DFT results

Crystal; System; Functional; Remark; E_ads of the molecule (negative = bound) [eV]
amorphous HfO2 with 6.7 OH per nm²; "(cyclopentadienyl)tris(dimethylamido)hafnium adsorbed on a full inhibitor layer of aniline (bound by aniline + OH* → C6H6N* + H2O; 4.2 per nm²), 1.19 nm² cell"; r2SCAN+rVV10; "not checked against measurements; one patch of a glass that a learned potential made"; -0.73
bare (100) face of TiN; "tricarbonyl(2,3-dimethylbutadiene)ruthenium adsorbed on a full inhibitor layer of butylphosphonic acid (bound by BuPO3H2 → PC4H10O3* + ½ H2; 5.6 per nm²), in-plane cell area 1.78 nm²"; rev-vdW-DF2//r2SCAN+rVV10; not checked against measurements; -0.39
Si(100)-(2×1) with two H per dimer, one on each dimer atom; dicarbonyl(cyclopentadienyl)(ethyl)ruthenium adsorbed, in-plane cell area 1.18 nm²; r2SCAN+rVV10; not checked against measurements; -0.51
clean (110) surface of tungsten; "(cyclopentadienyl)tris(dimethylamido)hafnium adsorbed on a full inhibitor layer of C6H6 (bound by C6H6 → C6H5* + ½ H2; 2.7 per nm²), less one molecule per cell,, in-plane cell area 1.48 nm²"; r2SCAN+rVV10; not checked against measurements; -2.20
clean (111) surface of copper; "HfI4 adsorbed on a full inhibitor layer of pyridine (bound by pyridine → C5H4N* + ½ H2; 4.7 per nm²), in-plane cell area 1.48 nm²"; r2SCAN+rVV10; not checked against measurements; -0.61
bare C54 TiSi₂(001) surface; "MoCl5 adsorbed on a full inhibitor layer of butanethiol (bound by BuSH → C4H9S* + H*; 5.1 per nm²), less one molecule per cell,, in-plane cell area 1.57 nm²"; rev-vdW-DF2//r2SCAN+rVV10; "not checked against measurements; includes a rearrangement of the surface; the slab has a lower form"; -1.81
methylated amorphous SiO₂ with 2.8 Si-CH₃/nm² and 1.4 OH/nm² (model of SiOCH); "H2 adsorbed on a full inhibitor layer of hexafluoroacetylacetone (enol) (bound by Hhfac + OH* → C5HO2F6* + H2O; 0.7 per nm²), in-plane cell area 1.45 nm²"; ωB97M-V//r2SCAN+rVV10; "r2SCAN+rVV10 missed its lab check on layers' densities and losses; one patch of a glass that a learned potential made; the slab may have a lower form"; -0.06
amorphous Al₂O₃ surface with an OH density of 7.2 nm⁻²; "Mo(CO)6 adsorbed on a full inhibitor layer of 2,2,6,6-tetramethyl-3,5-heptanedione (enol) (bound by Hthd + OH* → C11H19O2* + H2O; 1.8 per nm²), less one molecule per cell,, in-plane cell area 1.11 nm²"; ωB97M-V//r2SCAN+rVV10; "not checked against measurements; one patch of a glass that a learned potential made; the slab has a lower form"; -0.80
bare Mo(110); "tricarbonyl(cycloheptatriene)molybdenum adsorbed on a full inhibitor layer of butylphosphonic acid (bound by BuPO3H2 → PC4H10O3* + ½ H2; 5.9 per nm²), less one molecule per cell,, 1.54 nm² cell"; r2SCAN+rVV10; "not checked against measurements; the reference layer relaxed to a lower form"; -0.58
amorphous Si3N4 with 4.3 NH2 and 4.3 NH per nm²; (dimethylamino)dimethyl(octyl)silane adsorbed, 2.33 nm² cell; rev-vdW-DF2//r2SCAN+rVV10; "not checked against measurements; one patch of a glass that a learned potential made; the slab has a lower form"; -0.96
m-ZrO₂(1̄11) hydroxylated with 4.5 bridging OH nm⁻²; HfCl4 adsorbed, in-plane cell area 1.33 nm²; r2SCAN+rVV10; "not checked against measurements; includes a rearrangement of the surface"; -3.46
bare NiSi(010), in the setting Pnma, whose b is the shortest axis; aniline adsorbed, 1.13 nm² cell; r2SCAN+rVV10; "not checked against measurements; the slab has a lower form"; -2.29
clean (0001) surface of ruthenium; "trimethylaluminium adsorbed on a full inhibitor layer of bis(dimethylamino)dimethylsilane (bound by SiMe2(NMe2)2 → SiC6H17N2* + ½ H2; 1.9 per nm²), in-plane cell area 1.57 nm²"; rev-vdW-DF2//r2SCAN+rVV10; not checked against measurements; -0.93
amorphous TiO₂ surface with an OH density of 4.1 nm⁻²; "tricarbonyl(trimethylenemethane)ruthenium adsorbed on a full inhibitor layer of pyridine (bound by pyridine + H* → C5H6N*; 1.4 per nm²), less one molecule per cell,, in-plane cell area 1.46 nm²"; optB88-vdW//r2SCAN+rVV10; "not checked against measurements; one patch of a glass that a learned potential made"; -0.81